ωB97M-V//ωB97X-D3(BJ) gives gaseous AlEt2Cl (name: chlorodiethylaluminium) a root-mean-square radius of the extra electron's orbital in the relaxed anion of 2.3 Å.